First-principles data

VPd5Se in P4/mmm, double counting: fixed, bands: r2scan, kelvin: 600 by r²SCAN+DMFT at 600 K with a fixed double counting, paramagnetic -> DMFT gap in the paramagnetic phase 0.0 eV, maximum persistent local moment μ_loc (one Cartesian component, paramagnetic DMFT) 1.91 μ_B, largest equal-time local moment ⟨m_z²⟩^(1/2) from dynamical mean-field theory (DMFT) 2.47 μ_B
iron cobalt arsenide (FeCoAs) in F-43m by r²SCAN -> average volume per atom 13.8 Å^3/atom